Calculations on Y2Pt4Zn3 (space group Cmce) with r2SCAN meta-GGA yield an average net Bader charge per Y atom of 1.83 e, an average net Bader charge per Pt atom of -1.18 e and an average net Bader charge per Zn atom of 0.36 e.
Calculations on MnInCrO4 (space group Imma) with r2SCAN+U yield an average net Bader charge per Mn atom of 1.50 e, an average net Bader charge per In atom of 1.93 e, an average net Bader charge per Cr atom of 1.86 e and an average net Bader charge per O atom of -1.32 e.
With r2SCAN+rVV10, we obtain for Fr5Br2Cl3 (space group C2/m) an average net Bader charge per Fr atom of 0.85 e, an average net Bader charge per Br atom of -0.85 e and an average net Bader charge per Cl atom of -0.86 e.
With r2SCAN meta-GGA, we obtain for SrPdO3 (space group P63mc) an average net Bader charge per Sr atom of 1.68 e, an average net Bader charge per Pd atom of 1.37 e and an average net Bader charge per O atom of -1.02 e.